Computed values

* α-gallium nitride, lithium–sulfur defect pair (Li_Ga–S_N), charge 0, spin 1/2, about Cs symmetry, nucleus: Ga with 4 N at 1.94 to 1.96 Å, 3.51 Å from the atom with the most spin, mean of 2 alike: DD-PBE0 on HSE06 geometries (remark: the isotropic part lacks core polarization) isotropic ⁶⁹Ga hyperfine coupling a -5.33 MHz, axial ⁶⁹Ga hyperfine coupling b (A∥ = a + 2b) 0.37 MHz
* β-gallium oxide in C2/m, titanium–oxygen defect pair (Ti_Ga–Oᵢ), charge 0, spin 1/2, on the Ga site with 6 O at a mean 2.00 Å, about C1 symmetry, nucleus: Ga with 4 O at 1.83 to 1.90 Å, 2.38 Å from the atom with the most spin: PBEsol on HSE06 geometries (remark: this charge is never the stable one; the isotropic part lacks core polarization) isotropic ⁶⁹Ga hyperfine coupling a -26.5 MHz, axial ⁶⁹Ga hyperfine coupling b (A∥ = a + 2b) -0.43 MHz
* 4H-silicon carbide, gallium–magnesium defect pair (Ga_Si–Mg_Si), 4H polytype, charge -1, spin 1, on the hexagonal site of Si and the quasi-cubic site of Si, about C1 symmetry, nucleus: Ga with 4 C at 1.98 to 1.99 Å, part of the defect, 1.98 Å from the atom with the most spin: hybrid DFT (HSE06) (remark: the ground state is unsure; the isotropic part lacks core polarization) isotropic ⁶⁹Ga hyperfine coupling a -48.2 MHz, axial ⁶⁹Ga hyperfine coupling b (A∥ = a + 2b) 2.61 MHz
* zinc-blende gallium arsenide, interstitial cobalt atom, charge +1, spin 1, about Td symmetry, nucleus: Ga with 4 As at 2.45 to 2.47 Å, 4.71 Å from the atom with the most spin, mean of 12 alike: hybrid DFT (HSE06) (remark: the isotropic part lacks core polarization) isotropic ⁶⁹Ga hyperfine coupling a 10.3 MHz, axial ⁶⁹Ga hyperfine coupling b (A∥ = a + 2b) 0.72 MHz